ScSbO4 (Cmmm); GW (G0W0@r2SCAN); calculated band gap 4.06 eV
Ca2H3Br (R-3m); r2SCAN+rVV10; formation energy -0.98 eV/atom
Sr-Ca-Cd compound Sr2CaCd2 (I4/mmm); PBEsol; volume 33.4 Å³/atom
K2SeO3 (P-3); r2SCAN; formation energy -1.60 eV/atom [experimental value: K2SeO3 (phase not stated): formation enthalpy -981.09 kJ/mol (298.15 K, reaction calorimetry)]
Pd-Hg compound PdHg (Pm-3m); r2SCAN; magnetic moment 0.00 μB/atom
barium platinum iridium nitride Ba2PtIrN2 (C2/m); r2SCAN (remark: the magnetic order is undecided); largest atomic moment 0.12 μB; magnetisation 0.02 T; size of the spin polarisation at Fermi level 4 %; lead of parallel spins over the best other order 0.0 meV per magnetic atom
SeS2 (P-3m1); r2SCAN, averaged at 300 K; mean hole mass 0.56 mₑ
scandium gallium oxide ScGaO3 (P6_3cm); r2SCAN; density 4.97 g/cm³; energy above competing phases -1 meV/atom; cohesive energy 6.05 eV/atom
BaGe2F (P4/nmm); r2SCAN+rVV10; volume 22.1 Å³/atom
sodium gold sulfide NaAuS2 (C2/m); evGW0; calculated band gap 1.51 eV
Zr4SnN2S (P-6m2); r2SCAN; formation energy -1.52 eV/atom
Ra3Ba (Pm-3m); PBEsol; formation energy 0.01 eV/atom
gallium tin germanide GaSn8Ge (P1); PBEsol, quasi-harmonic to first order; mean linear thermal expansion from 300 to 1000 K by PBEsol 6.3 10⁻⁶/K; mean linear thermal expansion at 300 K by PBEsol 5.9 10⁻⁶/K; mean Grüneisen parameter at 300 K by PBEsol 0.61; thermal pressure coefficient at 300 K by PBEsol 0.76 MPa/K
vanadium arsenide VAs2 (C2/m); r2SCAN; volume 16.0 Å³/atom
La5As2O10(N3) (C2/m); r2SCAN+rVV10; magnetic moment 0.00 μB/atom
strontium lead oxide SrPbO2 (C2/c); r2SCAN; electronic permittivity 5.37; lowest optical vibration 53 cm⁻¹; highest vibration at Γ, with the longitudinal shift 500 cm⁻¹
strontium titanium tantalum oxide Sr2TiTaO6 (I4/m); r2SCAN; formation energy -3.34 eV/atom
Pd3In2S2 (R-3m); r2SCAN; volume 19.0 Å³/atom
cesium lutetium beryllium telluride CsLuBeTe3 (Cmcm); r2SCAN+rVV10; calculated Kane energy of the transition across the least direct gap 0.23 eV; calculated height of the onset of absorption above the band gap 0.13 eV
NaPO3NH3 (P6_3); r2SCAN; magnetic moment 0.00 μB/atom
Li2PdGe (F-43m); r2SCAN; width of the hyperbolic range of photon energy 0.00 eV; chroma C* 35; lightness L* 93; redness a* -6; yellowness b* 34; least plasma energy over polarisations 7.45 eV
BaSrBiTaO6 (Pc); a calculation of effective masses (r2SCAN on HSE06's structure, without spin-orbit coupling); mean hole mass in r2SCAN 0.75 mₑ; density-of-states mass of the electrons 1.25 mₑ; electron mass in the lightest direction 0.70 mₑ; electron mass in the heaviest direction 1.45 mₑ; electrons' distance to the next band at their edge 0.33 eV; density-of-states mass of the holes 1.18 mₑ
IrSbS (Pmn2_1); r2SCAN+rVV10; magnetic moment 0.00 μB/atom
WSiSb (C2/m); PET-OMAD, quasi-harmonic to first order (on a structure that the potential relaxed and DFT didn't); mean linear thermal expansion at 300 K by a learned potential 7.9 10⁻⁶/K; mean linear thermal expansion from 300 to 1000 K by a learned potential 8.3 10⁻⁶/K; mean Grüneisen parameter at 300 K by a learned potential 1.50